DFT results

[r2SCAN] Fe4GeSi3 (R3): bulk modulus B = 177 GPa
[HSE06] SiO2 (C2): theoretical bandgap energy = 7.71 eV [experimental value: SiO2 (amorphous, fused silica): band gap 9.0 eV (298 K)]
[r2SCAN] Cr3MnB8 (R-3m), spin-restricted: E_form = -0.30 eV per atom
[r²SCAN+rVV10] NiC (P-3m1) (remark: the magnetic order is undecided): total magnetic moment per atom = 0.40 Bohr magnetons per atom
[vdW-DF-cx] TlSbSeS (P21/m): total magnetic moment per atom = 0.00 Bohr magnetons per atom
[r2SCAN] SrV3In5 (P4/nmm): volume per atom = 25.0 Å3/atom
[HSE06+D3] CoIr2S5 (P21/m): max. atomic moment = 2.34 Bohr magnetons, saturation magnetic polarisation Js = 0.00 T, FM stabilisation energy against the most favourable competing order = -125 meV per magnetic atom
[r2SCAN] Mg2VO4 (Cm): theoretical direct band gap = 0.39 eV
[diffusion Monte Carlo on cohesion (with LDA's fixed nodes, against r²SCAN)] silicon ditelluride (I-42d): diffusion Monte Carlo correction to the cohesive energy = 0.10 eV per atom
[r2SCAN] calcium carbide (P2): E_form = -0.08 eV per atom [experimental value: CaC2 (C11, I4/mmm): formation enthalpy -59.8 kJ/mol (298 K)]
[r²SCAN+rVV10] Pt2TeSe4 (P-3): calculated density = 8.68 g/cm^3, energy relative to the most stable decomposition products = 30 meV atom⁻¹, E_coh = 4.00 eV per atom, N(EF) = 0.04 per eV per atom
[r²SCAN+rVV10] Bi4Fe2O9 (110) surface (C2) (remark: may be polar): γ_surf = 0.60 J/m^2
[r2SCAN] Cu5NiAl6Se12 (Pmm2): volume per atom = 21.5 Å3/atom
[PBEsol] Mn2Fe2AlB4 (Immm): E_form = -0.47 eV per atom
[r²SCAN+U+rVV10] NaNi3O6 (Pmm2): calculated density = 4.38 g/cm^3, energy relative to the most stable decomposition products = 69 meV atom⁻¹
[r2SCAN] Li2(B2H7)(BH4) (Pmn21): calculated density = 0.66 g/cm^3, E_coh = 3.23 eV per atom